crystal  space group  case  functional  result
trigonal Mo2Se4Te4TiV  #156  periodic 2/2 multilayer  rev-vdW-DF2  density of states within about 0.4 eV of the Fermi energy 0.465 states/eV per atom; electron spin polarization in an energy window around EF -9.90 %; largest local magnetic moment (spin contribution) 0.807 Bohr magnetons
cubic AuZn2  #225  -  LDA+SOC  density of states within about 0.4 eV of the Fermi energy 0.357 states/eV per atom
tetragonal Au3InSb2  #139  -  HSE06  density of states within about 0.4 eV of the Fermi energy 0.343 states/eV per atom
monoclinic CoGe2NiZr2  #14  periodic 2/2 multilayer  optB88-vdW  density of states within about 0.4 eV of the Fermi energy 0.666 states/eV per atom
W2RhCo  P4/mmm  -  HSE06  density of states within about 0.4 eV of the Fermi energy 0.408 states/eV per atom
tetragonal CaGeNiPdSi  #129  periodic 1/1 multilayer  MS-PBEl  density of states within about 0.4 eV of the Fermi energy 0.502 states/eV per atom
tetragonal Co2FeRuSc8  #89  periodic 1/1 multilayer  r²SCAN  density of states within about 0.4 eV of the Fermi energy 0.972 states/eV per atom
orthorhombic BPd2  #58  -  N12-SX  density of states within about 0.4 eV of the Fermi energy 0.203 states/eV per atom
trigonal MoS2Se2Ti  #156  -  mBEEF  density of states within about 0.4 eV of the Fermi energy 0.268 states/eV per atom
Ir2Pb3  P-3m1  -  optB88-vdW  density of states within about 0.4 eV of the Fermi energy 0.558 states/eV per atom
hexagonal Co10CuPd  #187  periodic 1/1 multilayer  PBEsol  density of states within about 0.4 eV of the Fermi energy 0.973 states/eV per atom; electron spin polarization in an energy window around EF -48.54 %; largest local magnetic moment (spin contribution) 1.682 Bohr magnetons
Ni4In3Sn3  P2/m  1 + 1 superlattice  LAK  density of states within about 0.4 eV of the Fermi energy 0.365 states/eV per atom
tetragonal Cr2V  #139  -  PBEsol  density of states within about 0.4 eV of the Fermi energy 0.620 states/eV per atom
orthorhombic CoW  #51  -  PBEsol  density of states within about 0.4 eV of the Fermi energy 0.897 states/eV per atom
tetragonal CaS2Y  #123  -  rMS-RPBEl  density of states within about 0.4 eV of the Fermi energy 0.277 states/eV per atom
orthorhombic Al2NiSc  #63  -  r²SCAN  density of states within about 0.4 eV of the Fermi energy 0.406 states/eV per atom